DFT results

We ran an optimally tuned hybrid (PBE-based) on orthorhombic AgCdInSe3 (C2221, orthorhombic) and found that its tuned short-range Hartree–Fock exchange fraction is 31.1 % and its spatial spread of the Wannier orbital on which the hybrid functional is tuned is 2.43 Å².
When cubic perovskite BaVO3 is calculated with r²SCAN, the calculated density is 6.44 g cm⁻³, the energy relative to the most stable decomposition products is 79 meV/atom, the cohesive energy of the solid is 6.00 eV atom⁻¹ and the DOS(EF) is 0.30 per eV per atom.
When cubic NiRu3Al4 (Im-3m, cubic) is calculated with r²SCAN, the shear modulus G is 126 GPa and the elastic modulus (E) is 315 GPa.
When monoclinic SrP3 (C2/m, monoclinic) is calculated with Boltzmann equation in r2SCAN, the wave-like tunneling fraction of the lattice thermal conductivity at room temperature calculated with r2SCAN is 5.53 %, the anisotropy factor κ_lat(max)/κ_lat(min) at room temperature from the BTE with the r2SCAN meta-GGA is 1.39, the minimum over directions of the lattice thermal conductivity κl at room temperature from r2SCAN Boltzmann transport is 2.30 W/(m K), the mean relative phonon linewidth at room temperature (r2SCAN) is 1.4 % and the lattice thermal conductivity (κxx + κyy + κzz)/3 at room temperature (r2SCAN, BTE) is 2.76 W/(m K).
We ran r²SCAN on monoclinic lanthanum tantalate (P21/c, monoclinic) and found that its E_f is -3.52 eV atom⁻¹.
We ran r²SCAN on monoclinic Gd2Fe12P7 (Pm, monoclinic) and found that its V/N is 13.0 Å^3/atom.
When monoclinic ThTi2O6 (thorium titanate) (C2/c, monoclinic) (temperature: 300, mass of: Th, mass: 47.9) is calculated with Boltzmann equation in r2SCAN, with Th's mass set to 47.9, the coherence fraction κC/(κP + κC) at room temperature from r2SCAN BTE calculations with one element's mass modified is 15.72 %, the Γ_4ph/Γ_total of heat-carrying phonons at room temperature (r2SCAN, BTE, mass of one element changed) is 5.7 %, the phonon MFP at 50% κL accumulation at room temperature from the r2SCAN BTE with the atomic mass of one element modified is 25.0 nm, the r2SCAN phonon thermal conductivity in the a direction at room temperature from Boltzmann transport theory with one element's mass artificially altered is 4.27 W/(m K), the κl,b (300 K, BTE, r2SCAN, mass substitution on one element) is 4.28 W/(m K) and the c-axis lattice thermal conductivity at room temperature from the Boltzmann transport equation in r2SCAN with the atomic mass of one element altered is 6.15 W/(m K).
When cubic ordered AlSb0.25As0.75 (P-43m, cubic) is calculated with r2SCAN+rVV10, the magnetic moment is 0.00 μB per atom.